CaRh2Ge2 [I4/mmm], Hf substituting for Ca, 1 in 5 / r2SCAN meta-GGA / length of lattice vector a 4.115 Å / cell parameter along the c axis 10.29 Å / ⟨dNN⟩ (dopant site, 16-fold coordination) 3.216 Å / volumetric strain based on volume per atom -2.368 %
Mo2AgLaO8 [I-4] / r2SCAN meta-GGA / ΔEf -2.35 eV atom⁻¹
PdBaO3 (110) [C2/m], thickness t = 9.7 Å / HISS+SOC / E_vac − E_VBM 5.67 eV
Mo2VNbB4 (010) [Amm2], thickness t = 7.9 Å / r2SCAN meta-GGA / N(E) within ~0.2 eV of EF 0.707 states/eV per atom
AgCuAl2Te4 [I-42m], (100) surface, 12.1 Å film / GGA-PBEsol / electron affinity χ 4.64 eV
CuSrSeF (100) [P4/nmm], thickness t = 8.0 Å / SOGGA / electron affinity χ 2.60 eV
VRh6Ga [P4/mmm], neutral Rh vacancy (next to 2 Ga, 8 Rh and 2 V), 32-atom cell, from the pure elements / PET-OMat-S (machine-learned potential) / formation enthalpy 1.87 eV
IrLaGe2 (001) [Cmcm], thickness t = 8.7 Å / GAM / N(E) within ~0.2 eV of EF 0.692 states/eV per atom
AuPt2Sc3 [P4/mmm], neutral Pt_{Au}, 24-atom supercell, referenced to the pure elements / optB88-vdW (remark: doubtful: it includes the strain energy of another functional's geometry) / formation enthalpy -0.73 eV
Ba3Fe2BiO9 [P-3m1], neutral Bi-on-Fe antisite, 30-atom cell / HSEsol / total spin moment ms of the cell 13.06 μ_B / largest atomic spin magnetic moment 4.087 μ_B
TaNb5P6 [C2], neutral H interstitial, 36-atom cell / r2SCAN meta-GGA / max. displacement of host atoms 0.037 Å
Sn2Al3CoSc3 [P31m], In_{Al}, sublattice concentration 1/9 / rev-vdW-DF2 (remark: doubtful: it includes the strain energy of another functional's geometry) / substitutional energy 0.67 eV
ZrHf2Ta2Co [I-4m2] / SevenNet-0 (machine-learned potential) (remark: doubtful: it relaxed to a cell whose proportions differ from the given one's by over 8%) / polycrystalline shear modulus in the Voigt-Reuss-Hill approximation 7.65 GPa / E_VRH 22.54 GPa / highest zone-center phonon frequency of the computed cell 140.2 cm⁻¹ / VRH Poisson's ratio 0.473
InTi3N [Pm-3m], Rh_{In}, sublattice concentration 1/8 / GGA-PBEsol (remark: doubtful: the moment doesn't fit the electron count, so bands are partly filled on this k-mesh) / total spin moment ms of the cell 1.746 μ_B / largest atomic spin magnetic moment 0.066 μ_B
ZnCu2Au, thin (100)-oriented layer, with a thickness of about 8 Å / GGA-PBEsol / length of lattice vector a 3.753 Å / lattice parameter b 7.557 Å / nearest-neighbor distance averaged over all atoms 2.600 Å / vertical height h between the lowest and highest atoms 5.626 Å
AlNb12Si5C6 [P-62m] / MACE-MPA-0 (machine-learned potential) / polycrystalline shear modulus in the Voigt-Reuss-Hill approximation 81.73 GPa / E_VRH 212.5 GPa / highest zone-center phonon frequency of the computed cell 533.1 cm⁻¹ / ΔE_mix vs. P63/mmc Nb2AlC and P63/mmc Nb2SiC 11.52 meV per atom / VRH Poisson's ratio 0.300 / polycrystalline P-wave velocity 6.557 km/s